DFT results

Ge3Ir5NiSi3 (#44) / LDA (remark: doubtful: it includes the strain energy of another functional's geometry) / energy of formation: -0.21 eV/atom
Mn2NiCd (P4/mmm) / vdW-DF2 (remark: doubtful: it includes the strain energy of another functional's geometry) / energy of formation: 0.06 eV/atom
A15 Nb3Si (#223) / r2SCAN / energy of formation: -0.41 eV/atom
ordered AlTe0.5Se0.5 (#160) / r2SCAN+D3(BJ) / energy of formation: -0.58 eV/atom
B2BaO7Sc2 (#155) / MACE-MPA-0 (machine-learned potential) / energy of formation: -3.13 eV/atom
SSe7Ta3W (#156) / r2SCAN (remark: doubtful: it includes the strain energy of another functional's geometry) / energy of formation: -0.88 eV/atom
N3Ti2W (#139) / PET-OMAD-S (machine-learned potential) / energy of formation: -1.30 eV/atom
PbS6SnTi2 (#123) / PBE / energy of formation: -0.71 eV/atom